Computed values

## MgSb2F8 (C2/m, monoclinic), 2D sheet, number of layers: 2
HSE06+D3 results
calculated E_gap: 6.35 eV

## CoAuSn4, (10-10) film, about 8 Å thick ({211} on the underlying cubic axes), with In for the outermost Sn
BEEF-vdW results
calculated E_gap: 0.00 eV

## FeRhCoGa (F-43m), (110) surface, 6.2 Å film
HSE06 hybrid DFT results
calculated E_gap: 0.00 eV

## HfAu2Al (P63/mmc, hexagonal), (10-10) slab, film 3.8 angstroms in thickness
HSE06 hybrid DFT results
calculated E_gap: 0.00 eV

## Ba2CdBi2 (Cmc21, orthorhombic), (100) slab, film 5.0 angstroms in thickness
HSEsol results
calculated E_gap: 1.35 eV

## Ba2InPbP, slab cut parallel to the (010) plane, roughly 10 angstroms thick, using the ordered phase's crystallographic axes, outermost indium atoms replaced by aluminum
HSE06 hybrid DFT results
calculated E_gap: 0.56 eV

## Sc2PdGa3 (P63/mmc, hexagonal), (10-10) slab, film 9.1 angstroms in thickness
HSE06 hybrid DFT results
calculated E_gap: 0.00 eV

## As3SbSe2Te4 (Cm, monoclinic)
B1WC results
remark: doubtful: the cell's symmetry or starting geometry may have kept it from a lower structure
calculated E_gap: 0.62 eV

## FePt2Ni (I-4m2), (100) surface, 3.7 Å film
HSE06 hybrid DFT results
calculated E_gap: 0.00 eV

## Sr3SiCl2 (Immm, orthorhombic), (010) slab, film 13.2 angstroms in thickness
HISS results
calculated E_gap: 0.73 eV

## TiNb2Mo3 (Amm2, orthorhombic)
AM05 results
calculated E_gap: 0.00 eV

## Mg2Au2Ag (P4/mbm, tetragonal), (100) slab, film 11.2 angstroms in thickness
HISS results
calculated E_gap: 0.00 eV

## V3SiC (Pnma, orthorhombic), (001) slab, film 22.2 angstroms in thickness
r2SCAN meta-GGA results
calculated E_gap: 0.00 eV

## MgSnBi2 (I-42d, tetragonal)
HSE06 hybrid DFT results
calculated E_gap: 0.00 eV

## Zr4C2O (C2/m, monoclinic)
DFT (PBEsol) results
calculated E_gap: 0.00 eV

## Pt2NiAg (R-3m, rhombohedral), (11-20) slab, film 4.1 angstroms in thickness
HSE06 hybrid DFT results
calculated E_gap: 0.00 eV

## gadolinium sesquisulfide (Pnma, orthorhombic), (001) slab, film 22.6 angstroms in thickness
HSE12 results
calculated E_gap: 1.62 eV
experiment: bulk Gd2S3 (phase not stated): band gap = 2.55 eV

## Hg5S2Te3 (I-4m2, tetragonal)
HSEsol results
calculated E_gap: 0.00 eV

## MgCd2HgSe4 (I-42m, tetragonal)
HSE06 hybrid DFT results
calculated E_gap: 1.58 eV

## AgSbSe3 (C2/m), (100) surface, 13.6 Å film
HSE12s results
calculated E_gap: 0.00 eV

## Cs2CdGeO4 (I-4, tetragonal)
SCAN+rVV10 results
calculated E_gap: 2.96 eV

## Tc2P3, slab cut parallel to the (100) plane, thickness ~10 Å, Sb replacing the outermost P atoms
SCAN+rVV10 results
calculated E_gap: 0.00 eV

## TaCo2B4 (Immm, orthorhombic)
v2-sregTM results
calculated E_gap: 0.00 eV

## ZrTiGe (I4/mmm, tetragonal)
PBEsol+DMFT results
calculated E_gap: 0.00 eV

## TiRh3 (P63/mmc, hexagonal), (0001) slab, film 10.8 angstroms in thickness
rev-vdW-DF2 results
calculated E_gap: 0.00 eV
experiment: bulk TiRh3 (Pm-3m): band gap = 0 eV (a metal, no gap)

## InGa3 (I4/mmm, tetragonal), (100) slab, film 10.2 angstroms in thickness
HISS results
calculated E_gap: 0.00 eV

## orthorhombic barium germanate
r2SCAN meta-GGA results
calculated E_gap: 4.31 eV

## MgGe2O3 (C2/m, monoclinic)
DFT-LDA results
calculated E_gap: 1.88 eV

## Sr2IrCuO6 (I4/m)
HSE06 hybrid DFT results
remark: not the ground state; doubtful
calculated E_gap: 0.89 eV

## ZnAl5 (P2/m)
HSE06 hybrid DFT results
calculated E_gap: 0.00 eV

## Ag2In2GeO6 (C2/m)
DFT (PBEsol) results
calculated E_gap: 0.53 eV

## MnCo4 (I4/m, tetragonal), (110) slab, film 3.9 angstroms in thickness
r2SCAN meta-GGA results
calculated E_gap: 0.00 eV